a regular Si-Si bond near the interface of SiO2 on relaxed Si0.25Ge0.75(001), 0.7 Å into the Si0.25Ge0.75 from interface 2; HISS (remark: one site in one model; shallow levels aren't counted); stable charge across the gap of Si0.25Ge0.75: 0.00 e